Ba2Ga3Si (P-6m2) by M06-SX → average DOS within approximately ±0.4 eV of the Fermi level 0.379 states/eV per atom
CuS2C2O6F6 (P-1), two-dimensional structure, 2 ML by MACE-MPA-0+D3(BJ) (machine-learned potential) → cleavage energy Ecl 0.12 J m-2
L12 VPd3 (111) surface, film thickness 4.4 Å by LDA → magnetic moment 0.38 μB/atom
Ba2Rh5Ge4 (Fmmm), neutral N interstitial, 33-atom cell by PBEsol → average DOS within approximately ±0.4 eV of the Fermi level 0.381 states/eV per atom